DFT results

At the r²SCAN level, W at an interstitial site in alpha-Al2O3 (space group #167) (charge state 0) (remark: such values missed their lab check, which had only other elements) shows a mean initial-state Al 2p binding energy shift of 2 atoms at 2.2 Å from the defect centre, relative to the pristine crystal of -0.43 eV, a mean initial-state Al 2p binding energy shift of 6 atoms at 2.8 Å from the defect centre, relative to the pristine crystal of -0.08 eV and a mean initial-state Al 2p binding energy shift of 2 atoms at 4.7 Å from the defect centre, relative to the pristine crystal of 0.38 eV.